First-principles data

* baddeleyite (zirconium oxide), Se_O defect, charge -1, spin 1/2, on the O site with 3 Zr at a mean 2.09 Å, about C1 symmetry, nucleus: Zr with 7 O at 2.06 to 2.31 Å, 5.59 Å from the atom with the most spin: r2SCAN on HSE06 geometries (remark: hardly checked against measurements for such a metal; the orbital term is left out, and may be large; the isotropic part lacks core polarization; in a test radical the isotropic part was over 25% off the all-electron value) ⁹¹Zr anisotropic hyperfine coupling constant b (A∥ = a + 2b) 0.32 MHz
* low quartz (silicon dioxide), (Zr_Si–O_i) defect complex, charge -1, spin 1/2, about C1 symmetry, nucleus: Zr with 5 O at 1.95 to 2.06 Å, part of the defect, 2.06 Å from the atom with the most spin: PBEsol on HSE06 geometries (remark: the isotropic part lacks core polarization) ⁹¹Zr anisotropic hyperfine coupling constant b (A∥ = a + 2b) 1.00 MHz
* ordered Hf0.5Zr0.5O2 [Pc], (C_O–C_O) defect complex, polar orthorhombic phase, Hf and Zr in alternate (001) planes, charge +1, spin 1/2, on the O site with 2 Hf and 2 Zr at a mean 2.19 Å and the O site with 2 Hf and 2 Zr at a mean 2.19 Å, about C1 symmetry, nucleus: Zr with 5 O at 2.04 to 2.25 Å and 2 C at 2.24 to 2.27 Å, 2.24 Å from the atom with the most spin: DD-PBE0 on HSE06 geometries (remark: hardly checked against measurements for such a metal; this charge is never the stable one; the orbital term is left out, and may be large; the isotropic part lacks core polarization) ⁹¹Zr anisotropic hyperfine coupling constant b (A∥ = a + 2b) -9.75 MHz
* aluminum nitride (AlN), (Zr_Al–H_i) defect complex, charge +1, spin 1/2, about Cs symmetry, nucleus: Zr with 5 N at 2.04 to 2.90 Å and 1 H at 2.09 Å, part of the defect, 2.09 Å from the atom with the most spin: r2SCAN on HSE06 geometries (remark: this charge is never the stable one; the isotropic part lacks core polarization; in a test radical the isotropic part was over 25% off the all-electron value) ⁹¹Zr anisotropic hyperfine coupling constant b (A∥ = a + 2b) -13.7 MHz
* hexagonal La2O3 [P-3m1], Zr on La's site next to a vacancy of O, charge +2, spin 1/2, on the O site with 4 La at a mean 2.39 Å, about C3v symmetry, nucleus: Zr with 6 O at 2.14 to 2.18 Å, part of the defect, 4.04 Å from the atom with the most spin: PBEsol on HSE06 geometries (remark: hardly checked against measurements for such a metal; the isotropic part lacks core polarization) ⁹¹Zr anisotropic hyperfine coupling constant b (A∥ = a + 2b) -2.18 MHz
* monoclinic HfO2 [P21/c], Ti on Hf's site next to Zr on Hf's site, charge -2, spin 1, about C1 symmetry, nucleus: Zr with 7 O at 1.96 to 2.31 Å, part of the defect, 3.91 Å from the atom with the most spin: HSE06 (remark: hardly checked against measurements for such a metal; the isotropic part lacks core polarization) ⁹¹Zr anisotropic hyperfine coupling constant b (A∥ = a + 2b) 0.42 MHz